Calculated properties

We ran HSE06 on r²SCAN+rVV10 geometries on zinc blende Al0.67Sc0.33N with La on 12.5% of the cation sites (stress-free, one quasi-random Al26Sc16La6N48 cell) (remark: not checked against measurements) and found that its valence-band maximum relative to that of the wurtzite phase, aligned at the anions is -0.01 eV and its LUMO level relative to the wurtzite phase's LUMO, aligned at the anions is -0.38 eV.
When the reaction O-Hf(NEtMe)3* + H2O → O-Hf(NEtMe)2(OH)* + HNEtMe (co-reactant's ligand exchange; following O-H* + Hf(NEtMe)4 → O-Hf(NEtMe)3* + HNEtMe; the grafted Hf is bonded to two O and one OH of the surface) on hydroxylated monoclinic HfO$_{2}$(001) with 7.6×10¹⁴ cm⁻² bridging OH groups (1.06 nm² cell) is calculated with r²SCAN+rVV10, the ΔZPE‡ (transition state minus adsorbed state) is -0.10 eV, the zero-point vibrational energy (ZPVE) correction to the TS energy, relative to the separated reactants is 0.02 eV, the change in the pre-reaction adsorption energy on including ZPE is 0.12 eV and the zero-point vibrational energy (ZPVE) correction to the reaction energy between separated reactants and separated products is 0.07 eV.
We ran LAK on r²SCAN geometries on a Zn atom (bonded to 5 O at 1.91 to 2.42 Å) in amorphous InGaZnO4 of low density (5.24 g/cm³) (defect-free, quenched sample 2) (remark: such values missed their lab check; a learned potential made the glass) and found that its nuclear quadrupole coupling constant C_Q of ⁶⁷Zn is -31.1 MHz.
We ran B2GP-PLYP-D3(BJ)//ωB97X-D3(BJ) on the gas-phase dissociative electron attachment e⁻ + Sb(OEt)2 → Sb(OEt) + OEt⁻ (remark: not checked against measurements) and found that its thermochemical onset at 0 K is 1.26 eV.